Computed values

MACE-MPA-0 (machine-learned potential) run on Sr5Ga [P4/mmm] finished: elastic constant C44 = 12.16 GPa, ν_VRH = 0.265, polycrystalline longitudinal sound velocity = 3.236 km/s, transverse elastic wave velocity in the polycrystal = 1.829 km/s, Debye temperature from elastic constants = 170.1 K